Computed values

compound & system & theory & shortest C-Rh distance from the solute [angstrom] & C solute charge from Bader analysis [e] & Voronoi cell volume of the C solute [Å³] \\
\hline
C-doped Σ3 (111)[1-10] symmetric tilt grain boundary of fcc Rh & most stable site, solute coverage of 1 atom per 0.75 nm² & DFT-r2SCAN & 1.99 & -0.59 & 8.0 \\